Computed values

Fe2OF3 (Cmcm) by r2SCAN+U -> avg. Bader vol. (Fe) 8.6 Å3, avg. Bader vol. (O) 13.9 Å3, avg. Bader vol. (F) 12.8 Å3
Al$_{3}$Cu$_{2}$ (P$\bar{3}$m1, no. 164) by r2SCAN -> avg. Bader vol. (Cu) 22.6 Å3, avg. Bader vol. (Al) 9.2 Å3
Cu$_{3}$La$_{2}$Si$_{3}$ (Amm2, no. 38) by r2SCAN -> avg. Bader vol. (La) 21.4 Å3, avg. Bader vol. (Cu) 15.7 Å3, avg. Bader vol. (Si) 19.9 Å3
C20H20N6O8Zn (P-1) by r2SCAN+rVV10 -> avg. Bader vol. (Zn) 9.0 Å3, avg. Bader vol. (C) 8.6 Å3, avg. Bader vol. (O) 16.6 Å3, avg. Bader vol. (N) 14.3 Å3, avg. Bader vol. (H) 4.0 Å3
ScNaCs$_{2}$H$_{6}$ (Fm$\bar{3}$m, no. 225) by r2SCAN -> avg. Bader vol. (Cs) 36.0 Å3, avg. Bader vol. (Na) 10.8 Å3, avg. Bader vol. (Sc) 11.0 Å3, avg. Bader vol. (H) 14.8 Å3
Rh$_{3}$Sm$_{2}$Ge (R$\bar{3}$m, no. 166) by r2SCAN -> avg. Bader vol. (Sm) 17.3 Å3, avg. Bader vol. (Rh) 19.3 Å3, avg. Bader vol. (Ge) 16.0 Å3
AgKRbCl$_{3}$ (P2$_{1}$/m, no. 11) by r2SCAN+rVV10 -> avg. Bader vol. (Rb) 27.8 Å3, avg. Bader vol. (K) 20.7 Å3, avg. Bader vol. (Ag) 21.7 Å3, avg. Bader vol. (Cl) 34.8 Å3
Ir$_{5}$NbTi$_{6}$ (Immm, no. 71) by r2SCAN -> avg. Bader vol. (Ti) 9.2 Å3, avg. Bader vol. (Nb) 17.1 Å3, avg. Bader vol. (Ir) 21.7 Å3